First-principles data

## theta-Al2O3, complex formed by a N substitutional on O and a Si substitutional on Al, in its lowest form at each charge
HSE06 results
remark: the supercell may bias an open shell's anisotropy; its two charges lie on unlike sites or axes; not checked against measurements
thermodynamic transition level ε(+1/0) relative to the valence band maximum at a hydrostatic volumetric strain of -1.5%: 1.642 eV
thermodynamic transition level ε(+1/0) relative to the valence band maximum at a hydrostatic volumetric strain of +1.5%: 1.678 eV
ε(+1/0) − E_VBM at -2% biaxial (001) strain: 1.588 eV
ε(+1/0) − E_VBM at +2% biaxial (001) strain: 1.765 eV
CTL (+1/0) referenced to the valence band edge at -1% strain, uniaxial loading along [100]: 1.661 eV
CTL (+1/0) referenced to the valence band edge at +1% strain, uniaxial loading along [100]: 1.661 eV

## clean Ga-adatom GaN(000-1)-(2×2) surface, reaction NH2N(CH3)2(g) → NH2* + N(CH3)2* (dissociative adsorption; NH2 goes to the N rest atom and N(CH3)2 to the Ga adatom) at an adatom and the nearest rest atom (bare Ga and bare N), 1.05 nm² cell
r2SCAN+rVV10 results
zero-point vibrational contribution to the activation energy out of the adsorbed precursor state: -0.08 eV
change in the transition-state energy on including ZPE, versus separated reactants: 0.02 eV
change in zero-point energy on adsorption, before reaction: 0.10 eV
ΔE_ZPE of the product state, referenced to the separated reactants: 0.02 eV

## non-crystalline InGaZnO4 formed by cooling at 3 kelvin per picosecond, Ga atom (bonded to 5 O at 1.88 to 2.04 Å), defect-free, quenched sample 6
r2SCAN with semicore states results
remark: such values missed their lab check; a learned potential made the glass; the sign means little, as η is near 1
⁷¹Ga quadrupolar coupling constant C_Q: -14.5 MHz

## antiferroelectric PbZrO3, Nb substitutional on Pb, on the 4h site with 8 O neighbours at a mean 2.73 Å
r²SCAN results
niobium Bader net charge at a total defect charge of +3: 2.83 e
niobium Bader net charge at a total defect charge of +1: 2.00 e
niobium Bader net charge at a total defect charge of -5: 0.85 e

## conversion of Sc(OH)2(NHScF2(H2O))(H2O) into Sc(OH)2(NH2)(H2O) and ScF2(OH)(H2O) by reaction with H2O in water, undissociated molecules at 1 mol/L in pure water, no explicit solvent
DLPNO-CCSD(T)/CBS//B3LYP-D4 plus ωB97M-V/SMD solvation results
remark: checked against only a few measurements
ΔG_rxn at 25 °C: -48.8 kJ/mol

## 4H-SiC [P63mc], B on Si's site next to C on Si's site, 4H polytype, charge 0, C1 symmetry
r²SCAN results
remark: further local modes may be missing
minimum C-C bond distance at the defect site: 1.572 Å
interatomic distance d_B–C from the defect B, averaged over 3 adjacent C atoms: 1.644 Å
total spin magnetic moment: 1 Bohr magnetons

## rutile SnO2 [P4_2/mnm, no. 136], Au substitutional on Sn, in its lowest form at each charge
r²SCAN results
remark: the spin is unsure; the supercell may bias an open shell's anisotropy; not checked against measurements
dΔE_f/dε for (001) in-plane biaxial strain (positive in tension), q = -1, εF = 0 at the VBM: -72 meV/%
linear coefficient of E_f(ε) for uniaxial stress in the [100] direction, ε > 0 in tension, charge state -1, εF at the VBM: -14 meV/%

## (110)-stacked superlattice of perovskite-structured SrTiO3 and SrZrO3, 1 and 3 cation planes in turn, stress-free, space group P21, pseudocubic axes a ≤ b
LDA results
remark: not checked against measurements; omits the quantum motion that keeps real SrTiO3 non-polar
average polar shift of Ti in the a direction: 0.000 Å
polar displacement parallel to b averaged over titanium sites: 0.000 Å
polar displacement parallel to c averaged over titanium sites: 0.163 Å

## SnSe2 monolayer supported on a polar α-In2Se3-like In2S3 monolayer, 1×1 on 1×1 cells, the polar layer strained to fit, as the polar layer's dipole switches from away from SnSe2 to toward it
rev-vdW-DF2 results
remark: not checked against measurements; sensitive to the choice of valence shells
area-normalized energy change: 1.02 meV/Å^2

## S substituting for Si at the (114)[1-10] symmetric tilt grain boundary in C11b MoSi2, one solute atom per 0.81 nm²
PBEsol results
remark: not checked against measurements
min E_seg vs. substitutional solute in bulk MoSi2 (E_seg < 0: segregation favored): -1.05 eV

## amorphous In-Ga-Zn-O (In:Ga:Zn = 1:1:4), H atom (neighbours Zn at 1.64 Å (which has 3 O), Zn at 1.67 Å (4 O); nearest O at 2.63 and 2.77 Å) at interstitial H (charge -1; as H on metal; nearest metals Zn at 1.6 Å, Zn at 1.7 Å, Ga at 3.0 Å, Ga at 3.1 Å and Zn at 3.6 Å)
HSE06 on r2SCAN geometries results
remark: such values missed their lab check, which had only other elements; a learned potential made the glass; usually not the lowest form at this charge
²H quadrupole coupling constant C_Q: 0.073 MHz
electric field gradient asymmetry parameter: 0.35

## bare (0001)-oriented Co, band of the antisymmetric Mo-F stretch of F bonded to Co and Mo (one mode per cell) at the reacting site after the step MoF6 → MoF5* + F*, 0.8 nm² cell
r2SCAN+rVV10 results
remark: the product may have lower forms
avg. bond length (stretching bonds): 1.940 Å
Cartesian force constant of the bonded pair projected onto the bond axis: 14.6 eV/Å²

## orthorhombic Hf0.5Zr0.5O2 between TiN(111) electrodes with 5.6 more O per nm², added Cl atom (bonded to 6 Ti at 2.33 to 2.49 Å; 0.9 Å into the electrode from the electrode's outer plane that the polarization points towards) at Cl on N's site (0.9 Å into the electrode from the electrode's outer plane that the polarization points towards) in a stack
PBEsol ΔSCF on r2SCAN geometries results
remark: atoms' shifts narrowly missed their lab check; one small model of the interface; the oxide has a head-to-head domain wall
Cl 2p3/2 core-electron binding energy (CEBE) from the Fermi level, with one-line calibration to experiment: 201.53 eV

## monoclinic HfO2 [P21/c], Mg on Hf's site next to interstitial Cu, charge +2, spin 1/2, about C1 symmetry, nucleus: O with 3 Hf at 2.03 to 2.19 Å, 2.72 Å from the atom with the most spin
HSE06 results
Fermi contact hyperfine coupling a_iso of ¹⁷O: -8.97 MHz
anisotropic ¹⁷O hyperfine coupling constant b (A∥ = a + 2b): -8.81 MHz
¹⁷O CQ: -0.87 MHz
asymmetry parameter η: 0.17
atomic spin population (Voronoi partitioning): 0.049 electrons
site-projected net spin of s character (PAW sphere): 0.001 electrons

## amorphous In-Ga-Zn oxide (In:Ga:Zn = 1:4:1), Ga atom (with a share of the trapped electrons; neighbours O at 1.97, 2.01 and 2.04 Å; nearest metal Zn at 2.90 Å; 1.65 Å from the defect) at an O vacancy with one H 3.1 Å away (charge -1; as H on metal; the missing O was bonded to 3 Ga; the metals nearest to the vacant site are Ga at 1.6 Å, Ga at 2.3 Å, Ga at 2.6 Å, Ga at 3.0 Å and Zn at 3.2 Å)
r2SCAN ΔSCF results
remark: not checked against measurements; a learned potential made the glass; it may ionize in a larger cell; metals trap two of the electrons, and in HSE06 such forms are almost never as stable as charge +1; includes a lasting rearrangement of the glass; without the cell's charged background, about 0.2 eV higher per unit of positive charge
Ga 2p chemical shift in binding energy, referenced to the average of all Ga sites in the defect-free film: -1.32 eV

## VC [Fm-3m], F migration by the interstitial mechanism, at rest F takes a site of C and pushes that atom out, at the highest saddle for diffusion in three dimensions, F next to 2 V, host C displaced off the lattice sites
r²SCAN results
remark: run without spin, though r2SCAN would give the crystal moments
shortest fluorine-vanadium distance: 1.83 Å
F distance to the closest unrelaxed V site (occupied sites only): 1.46 Å
distance from F to the nearest C vacancy: 1.5 Å
F hop length: 2.10 Å

## gas-phase TS connecting WOF4 + (CH3)3CNH2 with WO((CH3)3CNH)F3 + HF by protolysis, singlet path
ωB97X-D3(BJ) results
r(H–F) for the bond being formed: 0.94 Å
Mayer bond order of the incipient H···F bond: 0.91

## reaction Rh(EtCp)(cod)* + O* → Rh(cyclo[CH2CH2CHCHCH2CHCHCH])(EtCp)* + OH* on Rh(111), cod: 1,5-cyclooctadiene
harmonic transition-state theory on optB88-vdW//rev-vdW-DF2 results
remark: the same calculation in rev-vdW-DF2 missed its lab check on barriers; an adsorbate's ring lies on the surface, and has nearly left its metal
log10 of the reverse rate constant in s⁻¹ at 300 °C, per site at unit coverages: -9.6

## SiH4* + F* → SiH3* + HF* over Mo(321) at an F precoverage of 10.8 per nm², 1.11 nm² cell
harmonic transition-state theory on r2SCAN+rVV10//rev-vdW-DF2 results
remark: the same calculation in rev-vdW-DF2 missed its lab check on clean surfaces' barriers; the layer rearranges into a higher form than its reference, and a lower one may exist
log10 of the reverse rate constant in s⁻¹ at 300 °C, per site at unit coverages: 3.8

## AlH(Me-amd) adsorbed on Al-terminated NiAl(100), Me-amd: N,N'-dimethylacetamidinate
RPBE//rev-vdW-DF2 results
remark: the same calculation in rev-vdW-DF2 missed its lab check
formation energy relative to Al(s), CH4(g), NH3(g) and H2(g): 3.42 eV

## monoclinic ZrO2 [P2_1/c, no. 14], complex formed by a C substitutional on O and a Mg substitutional on Zr, charge +1, spin 1/2, on the O site with 3 Zr at a mean 2.09 Å, about C1 symmetry, nucleus: C with 2 O at 1.36 to 1.40 Å, 1 Mg at 2.10 Å and 1 Zr at 2.36 Å, part of the defect and with the most spin
HSE06 results
remark: this charge is never the stable one
A_iso(¹³C): 71.9 MHz
¹³C anisotropic hyperfine parameter b (A∥ = a + 2b): 62.1 MHz
atomic spin population (Voronoi partitioning): 0.536 electrons
site-projected net spin of s character (PAW sphere): 0.020 electrons
p-projected spin magnetization within the atom's PAW sphere: 0.304 electrons

## the gas-phase dissociative ionization e⁻ + Ge(OEt)2 → Ge(OEt) + OEt⁺ (rearranged) + 2 e⁻
CCSD(T)//ωB97X-D3(BJ) results
remark: not checked against measurements
thermochemical onset at 0 K: 10.36 eV

## W-N scission by OH⁻ at an oxidized W nitride surface (aqueous, cluster model WO2(OH)-NHWO2OH), 3 further explicit waters, etchant at 1 mol/L, hydrolysis
ωB97M-V/SMD//B3LYP-D4 results
remark: this method missed its lab check; the metal has fewer neighbors than in many solids, so may react far more easily than its film; the metal may hold too few waters; ωB97M-V's barriers on metals are below measured ones; forms with a further bridge, which can be much lower, were left out
gas-phase electronic contribution to the activation free energy at 25 °C: 2.5 kJ/mol
ΔΔG‡_solv (continuum model, 25 °C): 20.2 kJ/mol
ΔZPE term of the free-energy barrier ΔG‡ at 25 °C: -7.2 kJ/mol
thermal enthalpy term ΔH‡_therm of the Gibbs energy of activation at 25 °C: 0.0 kJ/mol
−TΔS contribution to ΔG‡ at 25 °C: -0.8 kJ/mol

## non-crystalline SiO2 having 1.4 free OH groups per nm² of surface, one impact of a neutral 25 eV Ar atom, incident along the normal, aimed at a point 0.1 Å from the highest Si atom, on a line that passes 1.28 Å from O at the top and 1.96 Å from H 0.1 Å above the top, slab at 0 K
r2SCAN molecular dynamics results
remark: the total energy wasn't well conserved; one trajectory, not a mean; a learned potential made the glass
peak recoil kinetic energy of any single O atom in the slab: 5.43 eV
peak recoil kinetic energy of any single Si atom in the slab: 3.86 eV
peak recoil kinetic energy of any single H atom in the slab: 0.71 eV

## C diffusion along the coincidence interface of W(001) with TiN(001), matched at 8:9 surface cells, rotated by 45°, TiN strained by -0.2% and -0.2%
PBEsol results
remark: the same calculation in r2SCAN missed its lab check; an idealized interface
activation energy for migration of interstitial C along [010]: 1.66 eV
activation energy for migration of interstitial C along [-100]: 1.66 eV

## reaction HBr* → Br* + H* on Sc/Si-terminated ScSi(010) (axes c < a < b)
harmonic transition-state theory on optB88-vdW//rev-vdW-DF2 results
remark: the same calculation in rev-vdW-DF2 missed its lab check on barriers; the saddle is mainly another motion than the bond's breaking
base-10 logarithm of the forward reaction rate constant in s⁻¹ at 200 °C: 12.3
base-10 logarithm of the forward reaction rate constant in s⁻¹ at 300 °C: 12.3
base-10 logarithm of the forward reaction rate constant in s⁻¹ at 400 °C: 12.3
log10 of the reverse rate constant in s⁻¹ at 300 °C, per site at unit coverages: -10.9
log10 of the reactive sticking coefficient at 300 °C: 0.0

## amorphous indium-gallium oxide (1:1 In:Ga), O atom (bonded to 2 In and 2 Ga; 3.99 Å from the defect) at an O vacancy (charge +2; the missing O was bonded to 4 In; nearest metals In at 2.1 Å, In at 2.2 Å, In at 2.2 Å, In at 2.2 Å and Ga at 3.4 Å)
HSE06 on r2SCAN geometries results
remark: such values missed their lab check; a learned potential made the glass
electric quadrupole coupling constant C_Q of the O-17 nucleus: -3.60 MHz

## amorphous indium-zinc oxide (5:1 In:Zn), O atom (bonded to 3 In at 2.02 to 2.12 Å), defect-free, quenched sample 7
LAK on r2SCAN geometries results
remark: such values missed their lab check; a learned potential made the glass
electric quadrupole coupling constant C_Q of the O-17 nucleus: 4.11 MHz

## Pt(111) (clean surface), ordered monolayer of the alcohol C10H5F17O (R-OH → RO* + ½ H2, R = 1H,1H,2H,2H-perfluorodecyl), 3 molecules per nm², 1 per cell
rev-vdW-DF2 results
remark: this kind of calculation missed its lab check; such changes were mostly too negative
work function difference (coated minus uncoated): -0.34 eV

## Al3Sc (L12, Cu3Au structure type), Σ5 (310)[001] symmetric tilt GB, Mo on Al site, substituting for Al 3.3 Å from the boundary plane, one solute atom per 1.06 nm²
r²SCAN results
remark: not checked against measurements
E_seg relative to a substitutional site in bulk Al3Sc (negative if bound): -0.38 eV

## amorphous indium-zinc oxide (1:3 In:Zn), Zn atom (bonded to 3 O and 1 H; to 4 O without the defect; 1.75 Å from the defect) at an O vacancy with one H 3.2 Å away (charge -1; as H on metal; the missing O was bonded to 4 Zn; the metals nearest to the vacant site are Zn at 1.5 Å, Zn at 1.6 Å, Zn at 2.0 Å, Zn at 2.7 Å and Zn at 3.2 Å)
r²SCAN results
remark: such values missed their lab check; a learned potential made the glass; it may ionize in a larger cell; metals trap two of the electrons, and in HSE06 such forms are almost never as stable as charge +1
electric quadrupole interaction constant C_Q(⁶⁷Zn): 22.5 MHz
electric field gradient asymmetry parameter: 0.34

## dissociation of adsorbed SiH3Cl into adsorbed SiH3 and adsorbed Cl on Ni-terminated δ-Ni2Si(100), axes ordered b < a < c, at a CH2CHCH2 precoverage of 2.9 nm⁻², 1.05 nm² cell
r2SCAN+rVV10//rev-vdW-DF2 results
remark: the same calculation in rev-vdW-DF2 missed its lab check on clean surfaces' barriers; the barrier may be too high, as the path starts above the reactants' lowest state; the layer rearranges into a higher form than its reference, and a lower one may exist; the barrier may be too low, as DFT didn't follow the whole path
Ea,app (from the gas-phase reactant): -0.36 eV
ΔΔE_TS (covered − clean, each vs. gas phase): 1.15 eV